Computed values

Task: estimate the DFT (PBEsol) result for Pt4Ag5 (I4/mmm).
Answer: density of states within about 0.4 eV of the Fermi energy 0.709 states/eV per atom